Computed values

Within DFT-PBEsol, BaRuCoO5 (C2/c) (remark: doubtful; without LO-TO splitting) is found to have a highest phonon wavenumber at q = 0 (without LO–TO splitting) of 733 cm⁻¹.

AgTbTe2 (P-421m, tetragonal) was studied in DFT-HSE06 (remark: not the ground state), where its net magnetic moment μ equals 1.50 μ_B/atom.

Within DFT-r2SCAN, Te substituting for Br (3-fold site) in Rb2PoBr6 (I4/m) (1 in 24) (remark: doubtful) is found to have a calculated widest band gap in the vicinity of the Fermi level of 1.183 eV.

A neutral H interstitial in Ba3Cu2Rb2S10Sb2 (C2/m, monoclinic) (simulation box of 38 atoms) was studied in DFT-r2SCAN, where its displacement d_max of the most displaced host atom equals 0.576 Å.